DFT results

r2SCAN meta-GGA run on ordered inverse spinel Zn2SnO4 (space group #91) finished: area-averaged γ of the equilibrium crystal shape (ECS) = 1.27 J m-2, fraction of the Wulff shape covered by the predominant {hkl} family = 31 %, particle flatness (Wulff model) = 1, elongation of the crystal's equilibrium form = 1.09, Wulff crystal sphericity = 0.933, formation energy of a 5 nm nanoparticle = -1.611 eV/atom
r2SCAN meta-GGA run on Ti2WGa (001) (space group #123) finished: adsorption energy of the undissociated H2O molecule with the r²SCAN meta-GGA = -0.80 eV
r2SCAN meta-GGA run on Ti6In2O (22-1) (space group #12) finished: surface formation energy = 1.6 J m-2
r2SCAN meta-GGA run on LiSr24Ca7O32 (space group #160) finished: formation energy per atom = -2.9 eV/atom
r2SCAN0 run on Hf15TaO32 (space group #1) finished: formation energy per atom = -3.8 eV/atom
r2SCAN meta-GGA run on Hf3NbMn8 (space group P3m1), (0001) surface finished: surface formation energy = 2.5 J m-2
r2SCAN+rVV10 run on BaLa5Te8 (space group #82) finished: formation energy per atom = -1.9 eV/atom
r2SCAN meta-GGA run on BiInTe2 (space group #166) finished: bulk modulus B0 = 33 GPa